First-principles data

According to ωB97M-V/SMD//B3LYP-D4, the aqueous cleavage of the Si-O bond of Si(OH)3-OH by water (no further explicit waters, etchant at 1 mol/L, associative path) (remark: this method missed its lab check) has an electronic energy of the reactant complex relative to the isolated reactants of -18.5 kJ/mol, an electronic energy of the Si–O bond-forming first transition state with respect to the separated reactants of 63.5 kJ/mol, an electronic energy of the intermediate (IM, adduct) relative to the separated-reactant asymptote of 60.1 kJ/mol, a relative electronic energy of transition state 2 (Si-O scission and H transfer, separated reactants as zero) of 107.5 kJ/mol and an electronic energy of the product complex relative to the isolated reactants of -18.5 kJ/mol.
According to ωB97M-V/SMD//B3LYP-D4, the aqueous oxidation of the Si-Si bond of SiH(OH)-SiH2 in the ring SiH(OH)(SiH2)5 (a cluster model of amorphous silicon) by H2O2 (3 further explicit waters, etchant at 1 mol/L, multistep oxidation) (remark: this method missed its lab check) has an electronic energy of the reactant complex relative to the isolated reactants of -41.1 kJ/mol, an electronic energy ΔE of transition state 1 (3 hydrogen transfers and Si–O bond formation) referenced to the free reactants of 37.5 kJ/mol, an electronic energy of the intermediate (IM, adduct) relative to the separated-reactant asymptote of 15.8 kJ/mol, an electronic energy of the second transition state relative to the separated reactants (Si-O forms, Si-Si breaks, O-O breaks and 2 H transfers) of 27.3 kJ/mol and an electronic energy of the product complex relative to the isolated reactants of -560.9 kJ/mol.
At the ωB97M-V/SMD//B3LYP-D4 level, the aqueous cleavage of the Sc-O bond of Sc(OH)2(H2O)-OSi(OH)3 (a cluster model of a silicate of Sc) by F⁻ (3 further explicit waters, etchant at 1 mol/L, a path on which the metal first binds the new group) (remark: this method missed its lab check; includes the metal's uptake of water; the metal may hold too few waters; forms with a further bridge, which can be much lower, were left out) shows an electronic energy of the reactant complex relative to the isolated reactants of -136.1 kJ/mol, an electronic energy of the Sc–F bond-forming first transition state with respect to the separated reactants of -109.2 kJ/mol, an electronic energy change from the separated reactants to the first intermediate (metal bearing a new group other than water, bond still intact) of -149.6 kJ/mol, an electronic energy of TS2 (2 H transfers) relative to the separated reactants of -103.4 kJ/mol, an electronic energy of IM2 (uncleaved, with a new non-water group attached to the metal) relative to the sum of the isolated reactant energies of -125.7 kJ/mol and an electronic energy change from the separated reactants to transition state 3 (Sc-O bond dissociation) of -109.6 kJ/mol.
At the ωB97M-V/SMD//B3LYP-D4 level, the aqueous oxidation of the Si-As bond of SiH2(OH)-AsH2 (a cluster model of arsenic-doped silicon) by ClO⁻ (microsolvated by 3 additional waters, 1 mol/L etchant, concerted oxidation) (remark: this method missed its lab check) shows an electronic energy of the reactant complex relative to the isolated reactants of -40.1 kJ/mol, an electronic energy of the transition state relative to the separated reactants (Si-O forms, As-O forms, Si-As breaks and O-Cl breaks) of -34.0 kJ/mol and an electronic energy of the product complex relative to the isolated reactants of -427.5 kJ/mol.